First-principles data

compound	symmetry	theory	calculated least direct gap [eV]	calculated band gap with spin-orbit coupling [eV]
AsP3Ru2	Pm, #6	hybrid DFT (HSE06)	1.63	0.83